First-principles data

Q: What does AFQMC on cohesion (against r2SCAN) give for TlAgF6 (P-1)?
A: The auxiliary-field quantum Monte Carlo correction to the cohesive energy is -0.18 eV per atom.

Q: What does AFQMC on cohesion (against r2SCAN) give for beta-B2O3?
A: The auxiliary-field quantum Monte Carlo correction to the cohesive energy is -0.06 eV per atom.

Task: estimate the AFQMC on cohesion (against r2SCAN) result for wurtzite AlN.
Answer: auxiliary-field quantum Monte Carlo correction to the cohesive energy 0.03 eV per atom

Task: estimate the AFQMC on cohesion (against r2SCAN) result for SrGeO4H2 (#122).
Answer: auxiliary-field quantum Monte Carlo correction to the cohesive energy 0.00 eV per atom

Task: estimate the AFQMC on cohesion (against r2SCAN) result for AlSbO4 (#65).
Answer: auxiliary-field quantum Monte Carlo correction to the cohesive energy 0.00 eV per atom

Q: What does AFQMC on cohesion (against r2SCAN) give for NaLi2N (#194)?
A: The auxiliary-field quantum Monte Carlo correction to the cohesive energy is 0.06 eV per atom.

Q: What does AFQMC on cohesion (against r2SCAN) give for CsRbO (F-43m)?
A: The auxiliary-field quantum Monte Carlo correction to the cohesive energy is 0.05 eV per atom.

Q: What does AFQMC on cohesion (against r2SCAN) give for LiCaBO3 (#2)?
A: The auxiliary-field quantum Monte Carlo correction to the cohesive energy is -0.08 eV per atom.